r2SCAN meta-GGA run on Hf3PN (0 2 3) surface in Cmcm finished: work function φ = 4.00 eV
r2SCAN meta-GGA run on Ta4VSi3 (2 1 0) surface in I4/mcm finished: work function φ = 4.39 eV
r²SCAN+rVV10 run on Cu2MoBr6 (0 1 0) surface in C2/m finished: work function φ = 5.88 eV
r2SCAN meta-GGA run on Hf3O (20-25) surface in R-3c finished: work function φ = 3.36 eV
r2SCAN meta-GGA run on Sc5Te2 (1 5 1) surface in Cmcm finished: work function φ = 3.27 eV
r²SCAN+rVV10 run on Sb5Se in Imm2, (010) surface finished: work function φ = 4.40 eV
r2SCAN meta-GGA run on TiVCu2 (0 0 1) surface in P4/nmm finished: work function φ = 3.75 eV
r2SCAN meta-GGA run on PrGeSi (0 0 1) surface in Imma finished: work function φ = 4.42 eV
r²SCAN+rVV10 run on RaSc2O2 in I4/mmm, (103) surface finished: work function φ = 2.68 eV
r2SCAN meta-GGA run on ScNb4C4 (3 1 0) surface in I4/m finished: work function φ = 3.62 eV
r2SCAN meta-GGA run on Li3Cu8 (1 0 -1) surface in P-1 finished: work function φ = 2.99 eV
r2SCAN meta-GGA run on Zr2RhGe2 (3 1 -1) surface in C2/m finished: work function φ = 4.16 eV
r²SCAN+rVV10 run on Ta3Ga2N in P4132, (110) surface finished: work function φ = 4.31 eV
r2SCAN meta-GGA run on YFe2GaC (1 1 0) surface in Cmcm finished: work function φ = 2.86 eV
r2SCAN meta-GGA run on Fe8Co in I4/mmm, (101) surface finished: work function φ = 3.99 eV
r2SCAN meta-GGA run on Hf3Zr2Ge3 (10-12) surface in P63/mcm finished: work function φ = 3.90 eV